According to r2SCAN on HSE06 geometries, the Y_Al-O_N associate in AlN (charge 0, spin 1/2, about C1 symmetry, nucleus: N with 4 Al at 1.86 to 1.91 Å, 1.91 Å from the atom with the most spin) (remark: this charge is never the stable one; in a test radical the isotropic part was over 25% off the all-electron value) has a ¹⁴N Fermi contact hyperfine constant of 45.4 MHz and a ¹⁴N anisotropic hyperfine constant b (A∥ = a + 2b) of 2.64 MHz.
At the DD-PBE0 on HSE06 geometries level, the V_N-O_N associate in cubic BN (charge +1, spin 1/2, about Cs symmetry, nucleus: N with 4 B at 1.54 to 1.56 Å, 2.54 Å from the atom with the most spin, mean of 2 alike) (remark: this charge is never the stable one) shows a ¹⁴N Fermi contact hyperfine constant of 12.6 MHz, a ¹⁴N anisotropic hyperfine constant b (A∥ = a + 2b) of 1.98 MHz and a Voronoi spin population of the atom of 0.033 electrons.
According to r2SCAN on HSE06 geometries, the Fe_Ga-As_N associate in GaN (charge +1, spin 2, about C3v symmetry, nucleus: N with 4 Ga at 1.97 to 2.00 Å, 2.66 Å from the atom with the most spin) (remark: may be spin-contaminated; in a test radical the isotropic part was over 25% off the all-electron value) has a ¹⁴N Fermi contact hyperfine constant of 1.03 MHz and a ¹⁴N anisotropic hyperfine constant b (A∥ = a + 2b) of 0.37 MHz.